Simulation summary

formula, symmetry, theory, largest principal effective mass of holes [m_0], splitting between the top two valence bands at the VBM [eV], smallest vertical gap to the next band up among states near the conduction band edge [eV], minimum energy spacing between the highest and second-highest valence bands near the band edge [eV]
spinel ZnGa2O4, Fd-3m, r2SCAN, 2.07, 0.37, 3.52, 0.00